In4GaPAs4 (Imm2, #44) by PBEsol -> frequency of the lowest Γ-point optical mode (negative values denote imaginary frequencies) 42.30 cm-1